Task: estimate the PBE0-D3(BJ)//ωB97X-D3(BJ) result for dissociative electron ionisation of an isolated RhH(CO)2 molecule giving neutral Rh(CO)2, H⁺ and 2 outgoing electrons (remark: not checked against measurements).
Answer: 0 K thermochemical threshold energy 16.42 eV

Task: estimate the r2SCAN result for an O atom (bonded to 1 In and 3 Zn; 3.40 Å from the defect) at an O vacancy (charge 0; the missing O was bonded to 1 In, 1 Ga and 1 Zn; nearest metals Ga at 1.4 Å, In at 1.8 Å, Zn at 2.5 Å, In at 3.5 Å and In at 3.5 Å) in amorphous indium gallium zinc oxide with an atomic ratio of In:Ga:Zn = 1:1:4 (remark: not checked against measurements; a learned potential made the glass; with the core hole its sign may differ).
Answer: initial-state ΔBE(O 1s) vs. the O mean in the defect-free film -0.01 eV and ΔEB(O 1s, initial state) with respect to the same site in the defect-free cell 0.00 eV

Q: What does ωB97M-V//PBE0-D3(BJ) give for the gas-phase reaction GeCl2(OMe2) → GeCl2 + Me2O (remark: not checked against measurements)?
A: The bond-breaking enthalpy at 298 K is 65.0 kJ/mol, the Gibbs free energy of reaction at 298 K and 1 bar is 21 kJ/mol, the Gibbs free energy of reaction at 500 K and 1 bar is -10 kJ/mol and the Gibbs free energy of reaction at 700 K and 1 bar is -39 kJ/mol.

Q: What does PBEsol give for ZrO2 (polar orthorhombic Pca2₁) doped with Al on 6.25% of the cation sublattice and charge-balanced by vacancies on 1.56% of O sites (film orientation (001), biaxial strain 0%, alloy model: one Zr30Al2O63 SQS, domain state: single, tensor axes: 1 = long axis, 3 = P direction from the fluorite reference) (remark: not checked against measurements)?
A: The second-order elastic constant C11 is 305 GPa, the second-order elastic constant C22 is 364 GPa, the second-order elastic constant C33 is 374 GPa, the second-order elastic constant C23 is 127 GPa, the second-order elastic constant C13 is 97 GPa and the second-order elastic constant C12 is 123 GPa.

Task: estimate the HSE06 result for Al on Ga's site in free-standing monolayer GaS (remark: such sites, shapes and spins missed their lab check).
Answer: total magnetic moment (spin only) in charge state 0 0.0 Bohr magnetons, nearest-neighbor Al–S distance in charge state 0 2.29 Å, net Bader charge of Al in the 0 charge state 2.15 e, total magnetic moment (spin only) in charge state -1 1 Bohr magnetons, nearest-neighbor Al–S distance in charge state -1 2.29 Å and net Bader charge of Al in the -1 charge state 2.12 e

Q: What does r2SCAN+rVV10 give for HfCp(NMe2)3 adsorbed on bare Pt(111) (intact molecule, surface coverage 0.94 nm^-2)?
A: The shortest N(adsorbate)-Pt(surface) bond length is 2.13 Å, the largest Δd(Hf-N) on adsorption is 0.150 Å, the largest Δd(Hf-C) on adsorption is 0.092 Å and the largest Δd(C-N) on adsorption is 0.026 Å.

Task: estimate the ωB97M-V//ωB97X-D3(BJ) result for gaseous Mo(CO)4(PMe3) (name: tetracarbonyl(trimethylphosphine)molybdenum).
Answer: r_rms of the extra electron's orbital in the relaxed anion 2.2 Å

Task: estimate the ωB97M-V/SMD//B3LYP-D4 result for the aqueous cleavage of the Si-C bond of SiF-CH2 at a corner of the cage Si4(CH2)6, whose other corners bear H (a cluster model of SiC) by HF (1 M etchant, 3 more waters treated explicitly, associative channel) (remark: this method missed its lab check).
Answer: gas-phase electronic contribution to the activation free energy at 25 °C 149.7 kJ/mol, continuum solvation contribution to the Gibbs energy of activation at 25 °C -21.9 kJ/mol, contribution of the zero-point energy change to the free energy of activation at 25 °C -2.7 kJ/mol, thermal enthalpy term ΔH‡_therm of the Gibbs energy of activation at 25 °C 1.5 kJ/mol and activation entropy term −TΔS‡ at 25 °C 48.4 kJ/mol

Task: estimate the r2SCAN+rVV10 result for an O atom (bonded to Ta of the surface) of reacted O3 (split into 3 × O (on Ta)) on clean c-TaN(100) with a distorted structure (adsorbate coverage of 0.65 per nm²) (remark: the thin slab distorts; the surface is metastable, as it has a lower form; other products may be lower).
Answer: interatomic distance of the O-Ta bond (adsorbate to substrate) 1.72 Å and height above the topmost non-hydrogen atom of the adsorbate-free surface 1.7 Å

Task: estimate the PBEsol result for a cluster of 5 W atoms on α-cristobalite SiO2(101) with 4.9 surface F per nm² (lowest total energy among the structures sampled, no cluster-surface reaction) (remark: the same calculation in r2SCAN+rVV10 missed its lab check; a much lower form may have been missed; rests on an intact structure that is metastable against reacting with the surface).
Answer: reaction energy for cluster(N) → cluster(N−1) + isolated adatom, all adsorbed 7.79 eV

Q: What does r2SCAN-D4/SMD//B3LYP-D4 give for HF-induced splitting of GeH2(SiH3)-OH (SiGe model cluster) at its Ge–O bond under aqueous conditions (1 M etchant, 3 more waters treated explicitly, associative channel) (remark: this method missed its lab check)?
A: The reactant-complex free energy at 25 °C, referenced to the free reactants is 13.6 kJ/mol, the relative Gibbs free energy of TS1 (Ge-F bond forming and 4 H transfers, 25 °C, separated reactants set to zero) is 50.9 kJ/mol, the Gibbs energy of the addition intermediate at 25 °C measured from the isolated reactants is 10.9 kJ/mol and the G(product complex) − G(separated reactants) at 25 °C is 10.6 kJ/mol.

Q: What does HSE06 on r2SCAN geometries give for a Zn atom (bonded to 4 O at 1.94 to 2.07 Å) in amorphous indium gallium zinc oxide with an atomic ratio of In:Ga:Zn = 2:2:1 (pristine structure from quench run 4) (remark: such values missed their lab check; a learned potential made the glass)?
A: The ⁶⁷Zn NQCC (C_Q) is 15.0 MHz.

Task: estimate the r2SCAN+rVV10 result for diamond(100)(2×1) + 4.0 F/nm², adsorbed on the bare symmetric-dimer surface (in-plane supercell area: 1.01 nm2) (remark: from a provisional projection; r2SCAN+rVV10's magnetism here may be an artefact).
Answer: pre-modification mean ICOHP of the C-C back bonds that survive, at surface C that becomes bonded to 1 added F -12.84 eV and mean ICOHP of the intact C–C back bonds after modification, for surface C bonded to 1 added F -10.37 eV

Q: What does HSE06 (relaxed in HSE06) give for one Cl atom replacing one O atom in amorphous Ga-Zn oxide (Ga:Zn atomic ratio 2:1) (O site, d(O–Ga) = 1.84, 1.88 Å and d(O–Zn) = 1.96 Å in the pristine structure, EF = E_CBM, chemical potentials from ½Cl2 and ½O2) (remark: a learned potential made the glass; not checked against measurements; one site in one model; includes a lasting rearrangement of the glass)?
A: The formation energy in charge state -1 is 2.91 eV.

Q: What does HSE06-D3(BJ)//r2SCAN+rVV10 give for the reaction Ge (second layer) + Si (top layer) → Ge (top layer) + Si (second layer) (direct exchange between the top two layers; the two bonded atoms swap places directly, with no adatom or vacancy to help) on Cl-terminated Si(001)-(2×1) under −3.0% in-plane strain (2.22 nm² simulation cell) (remark: not checked against measurements; a structure isn't fully relaxed)?
A: The activation energy is 3.41 eV, the ΔE‡_rev is 3.08 eV and the overall reaction barrier, maximum energy rise from any state to a subsequent state is 3.46 eV.

Task: estimate the DD-r2SCAN result for Rh on Si's site in 4H-SiC (space group P63mc) (on the hexagonal site of Si, net spin 2 μB at charge -1 and 3 μB at charge -2) (remark: such barriers missed their lab check, and real ones can be far lower).
Answer: classical thermal barrier for electron capture from the 1D configuration-coordinate model, starting charge state -1 0.13 eV and non-radiative electron-capture barrier by Marcus theory, starting from charge state -1 0.14 eV